- Li7TaO6 (R3), Ti_Ta: r²SCAN with HSE06 band edges (0/-) defect level above the top of the valence band 1.82 eV, (0/-) defect level below the bottom of the conduction band 4.28 eV, (-/2-) defect level above the top of the valence band 5.88 eV, (-/2-) defect level below the bottom of the conduction band 0.22 eV
- pyrochlore yttrium pyrogermanate, F_O, Wyck. 48f, x/a = 0.42, y/b = 0.12, z/c = 0.12: HSE (remark: further charges may be stable) (+/-) defect level above the top of the valence band 5.04 eV, (+/-) defect level below the bottom of the conduction band 0.15 eV
- La3SbS6 (Cmc21), S_Sb: r²SCAN+rVV10 with HSE06 band edges (remark: further charges may be stable) (0/-) defect level above the top of the valence band 0.71 eV, (0/-) defect level below the bottom of the conduction band 1.28 eV
- GaAl3As4 (P-43m), As vacancy: DD-RSH-CAM (remark: further charges may be stable) (3+/+) defect level above the top of the valence band 0.44 eV, (3+/+) defect level below the bottom of the conduction band 1.67 eV, (+/-) defect level above the top of the valence band 1.22 eV, (+/-) defect level below the bottom of the conduction band 0.89 eV